We ran HSE06 ΔSCF on r2SCAN+rVV10 geometries on a surface Si atom (bonded to 2 F and 2 O; 1.5 Å below the surface's top heavy atom) of amorphous SiO2 surface at a coverage of 4.1 F atoms per nm² (remark: its lab check passed, but had no case like this; one small patch, and a learned potential made the glass; the surface is metastable, as it has a lower form) and found that its EB(Si 2p3/2) (E_vac = 0, calibrated to one experimental line) is 110.37 eV and its Si 2p3/2 relative binding energy (substrate line set to zero) is 0.81 eV. We ran r2SCAN ΔSCF on r2SCAN+rVV10 geometries on a surface Si atom (bonded to 3 Si, and to Si of the adsorbate; 0.3 Å below the adsorbate-free surface's top heavy atom) beside reacted SiCl4 (split into Cl3Si (on Si) and Cl (on Si)) on pristine p(2×2)-reconstructed Si(100) with buckled dimers (areal coverage of 0.85 per square nanometer) (remark: its lab check passed, but had no case like this; other products may be lower) and found that its Si 2p3/2 BE (vs. E_vac of the adsorbate-free surface, one-point calibration to experiment) is 104.47 eV, its Si 2p3/2 relative binding energy (substrate line set to zero) is 0.23 eV, its Si 2p3/2 initial-state shift vs. the substrate line is 0.13 eV and its final-state term of ΔEB(Si 2p3/2) relative to the substrate peak is 0.10 eV.